DFT results

Task: estimate the r²SCAN+rVV10 result for HfRbH<sub>2</sub>Cl<sub>8</sub> (P-1).
Answer: net spin moment (with spin-orbit coupling) 1.00 μB per formula unit

Q: What does r²SCAN give for Ni<sub>2</sub>TiHf (P2<sub>1</sub>/m)?
A: The elastic constant (C44) is 85.0 GPa, the elastic constant (C55) is 25.0 GPa, the elastic constant (C66) is 89.8 GPa, the elastic constant (C15) is 17.0 GPa, the elastic constant (C25) is 5.4 GPa and the elastic constant (C35) is -21.6 GPa.

Task: estimate the r²SCAN result for KNa4Cl5 (R-3m).
Answer: mean Bader charge (K) 0.84 e, mean Bader charge (Na) 0.88 e and mean Bader charge (Cl) -0.88 e

Q: What does r²SCAN give for IrInSe<sub>3</sub> (P3)?
A: The band centre from the valence band top (filled shells, Se 4p) is -3.07 eV.